{"formula": "Pt4Ni4V", "sg": "P1", "xc": "DFT-r2SCAN", "magnitude of the V spin magnetic moment with spin-orbit coupling [Bohr magnetons]": 0.75, "magnitude of the Ni spin magnetic moment with spin-orbit coupling [Bohr magnetons]": 0.70, "magnitude of the Pt spin magnetic moment with spin-orbit coupling [Bohr magnetons]": 0.19, "net spin magnetic moment including spin–orbit interaction [μB per formula unit]": 2.42}